AlNbCN (P4/mmm) by PET-OMat-S (machine-learned potential) => single-crystal elastic constant C44 86.85 GPa, largest normal-mode wavenumber at the simulation cell's Brillouin-zone center 667.8 cm-1, νH 0.280, longitudinal sound speed in the polycrystalline material 8.409 km s⁻¹, transverse wave speed cT in a polycrystalline solid 4.647 km s⁻¹, θD^el 705.7 K
lanthanum platinum silicide La2Pt5Si2 (P4/mmm) by PET-OMat-S (machine-learned potential) => single-crystal elastic constant C44 53.27 GPa, νH 0.401, longitudinal sound speed in the polycrystalline material 3.537 km s⁻¹, transverse wave speed cT in a polycrystalline solid 1.438 km s⁻¹, θD^el 182.0 K
Ge2Pt3SiZr3 (P-62m) by MACE-MPA-0 (machine-learned potential) => single-crystal elastic constant C44 97.31 GPa, νH 0.315, longitudinal sound speed in the polycrystalline material 4.799 km s⁻¹, transverse wave speed cT in a polycrystalline solid 2.496 km s⁻¹, θD^el 322.5 K
francium sodium silver antimonide FrNa2Ag3Sb2 (R-3m) by PET-MAD-S 1.6 (machine-learned potential) => single-crystal elastic constant C44 15.25 GPa, νH 0.262, longitudinal sound speed in the polycrystalline material 2.440 km s⁻¹, transverse wave speed cT in a polycrystalline solid 1.386 km s⁻¹, θD^el 144.7 K
Zr4RhMn (I422) by PET-OMat-S (machine-learned potential) => single-crystal elastic constant C44 11.69 GPa, νH 0.451, longitudinal sound speed in the polycrystalline material 4.179 km s⁻¹, transverse wave speed cT in a polycrystalline solid 1.251 km s⁻¹, θD^el 157.4 K
SrBiFeSnO6 (R3) by HSE06 (remark: not the ground state) => single-crystal elastic constant C44 70.67 GPa, max. atomic spin moment ms 4.190 Bohr magnetons, νH 0.288, longitudinal sound speed in the polycrystalline material 5.647 km s⁻¹, transverse wave speed cT in a polycrystalline solid 3.083 km s⁻¹, θD^el 436.8 K
intermetallic NiAgPt5 (R3m) by PET-OMat-S (machine-learned potential) => single-crystal elastic constant C44 38.50 GPa, νH 0.382, longitudinal sound speed in the polycrystalline material 3.915 km s⁻¹, transverse wave speed cT in a polycrystalline solid 1.712 km s⁻¹, θD^el 232.1 K
RhCo3Ni2Pt6 (I4/mmm) by MACE-MPA-0 (machine-learned potential) => single-crystal elastic constant C44 128.2 GPa, νH 0.313, longitudinal sound speed in the polycrystalline material 4.864 km s⁻¹, transverse wave speed cT in a polycrystalline solid 2.537 km s⁻¹, θD^el 352.4 K
Sn3Ge7 (I-4m2) by PET-OMat-S (machine-learned potential) => single-crystal elastic constant C44 32.06 GPa, νH 0.258, theoretical Vickers hardness (Hv, empirical model) 4.145 GPa, longitudinal sound speed in the polycrystalline material 4.024 km s⁻¹, transverse wave speed cT in a polycrystalline solid 2.297 km s⁻¹, θD^el 251.5 K
rubidium strontium antimonide RbSrSb (P63/mmc) by MACE-MPA-0 (machine-learned potential) => single-crystal elastic constant C44 20.38 GPa, νH 0.243, longitudinal sound speed in the polycrystalline material 3.283 km s⁻¹, transverse wave speed cT in a polycrystalline solid 1.914 km s⁻¹, θD^el 189.8 K
lead mercury sulfide PbHg3S4 (P-43m) by r2SCAN => single-crystal elastic constant C44 3.86 GPa, νH 0.457, longitudinal sound speed in the polycrystalline material 2.895 km s⁻¹, transverse wave speed cT in a polycrystalline solid 0.813 km s⁻¹, θD^el 90.71 K
Cd6S5Te (P31m) by PET-OMat-S+D3(BJ) (machine-learned potential) => single-crystal elastic constant C44 12.62 GPa, νH 0.374, longitudinal sound speed in the polycrystalline material 3.850 km s⁻¹, transverse wave speed cT in a polycrystalline solid 1.724 km s⁻¹, θD^el 194.0 K
intermetallic Nb2Co3Mo (R-3m) by SevenNet-0 (machine-learned potential) => single-crystal elastic constant C44 49.28 GPa, νH 0.376, longitudinal sound speed in the polycrystalline material 5.706 km s⁻¹, transverse wave speed cT in a polycrystalline solid 2.543 km s⁻¹, θD^el 355.7 K
intermetallic TiFe3In2 (P4/mmm) by PET-OMat-S (machine-learned potential) => single-crystal elastic constant C44 68.45 GPa, νH 0.247, longitudinal sound speed in the polycrystalline material 4.099 km s⁻¹, transverse wave speed cT in a polycrystalline solid 2.377 km s⁻¹, θD^el 317.9 K
Li2MgSiTe4 (I-42m) by PET-OMat-S+D3(BJ) (machine-learned potential) => single-crystal elastic constant C44 14.76 GPa, νH 0.327, longitudinal sound speed in the polycrystalline material 3.489 km s⁻¹, transverse wave speed cT in a polycrystalline solid 1.769 km s⁻¹, θD^el 192.2 K
BiK4Na2P (P-6m2) by PET-MAD-S 1.6 (machine-learned potential) => single-crystal elastic constant C44 9.34 GPa, νH 0.233, longitudinal sound speed in the polycrystalline material 3.260 km s⁻¹, transverse wave speed cT in a polycrystalline solid 1.923 km s⁻¹, θD^el 194.1 K
intermetallic Pd2Pt2Al (I4/mmm) by PET-OMat-S (machine-learned potential) => single-crystal elastic constant C44 89.79 GPa, νH 0.342, longitudinal sound speed in the polycrystalline material 4.468 km s⁻¹, transverse wave speed cT in a polycrystalline solid 2.191 km s⁻¹, θD^el 297.1 K
lutetium scandium sulfide LuScS2 (P-3m1) by PET-OMat-S (machine-learned potential) => single-crystal elastic constant C44 78.73 GPa, νH 0.276, longitudinal sound speed in the polycrystalline material 5.206 km s⁻¹, transverse wave speed cT in a polycrystalline solid 2.894 km s⁻¹, θD^el 360.7 K
Fr3HBr2 (P-3m1), on the lattice of Fr3HCl2 by PET-MAD-S 1.6+D3(BJ) (machine-learned potential) => single-crystal elastic constant C44 12.54 GPa, νH 0.318, longitudinal sound speed in the polycrystalline material 1.889 km s⁻¹, transverse wave speed cT in a polycrystalline solid 0.976 km s⁻¹, θD^el 96.11 K
LaIr2Zn2 (I4/mmm) by MACE-MPA-0 (machine-learned potential) => single-crystal elastic constant C44 15.33 GPa, νH 0.413
intermetallic Hf3Fe4Ga (R-3m) by MACE-MPA-0 (machine-learned potential) => single-crystal elastic constant C44 80.39 GPa, νH 0.266, longitudinal sound speed in the polycrystalline material 4.768 km s⁻¹, transverse wave speed cT in a polycrystalline solid 2.693 km s⁻¹, θD^el 365.5 K
ordered In0.8Al0.2As0.2Sb0.8 (R3m) by PET-OMAD-S (machine-learned potential) => single-crystal elastic constant C44 20.09 GPa, νH 0.290, theoretical Vickers hardness (Hv, empirical model) 3.367 GPa, longitudinal sound speed in the polycrystalline material 3.730 km s⁻¹, transverse wave speed cT in a polycrystalline solid 2.028 km s⁻¹, θD^el 211.9 K
WCo4 (I4/m) by PET-OMat-S (machine-learned potential) => single-crystal elastic constant C44 162.0 GPa, νH 0.281, longitudinal sound speed in the polycrystalline material 5.460 km s⁻¹, transverse wave speed cT in a polycrystalline solid 3.016 km s⁻¹, θD^el 442.5 K
titanium ruthenium antimonide Ti3Ru4Sb (R-3m) by SevenNet-0 (machine-learned potential) => single-crystal elastic constant C44 42.88 GPa, νH 0.395, longitudinal sound speed in the polycrystalline material 5.394 km s⁻¹, transverse wave speed cT in a polycrystalline solid 2.243 km s⁻¹, θD^el 305.4 K